Simulation summary

Compound	System	Functional	Remark	N 1s core-level binding energy relative to EF (calibrated against one experimental peak) [eV]
bare Cu(111) surface	N atom (bonded to 2 C and Si) of intact adsorbed SiH2(NMe2)2, surface coverage 1.14 nm⁻²	PBEsol ΔSCF on r2SCAN+rVV10 geometries	its lab check passed, but had no case like this; the hole is probably overscreened in this small cell	398.75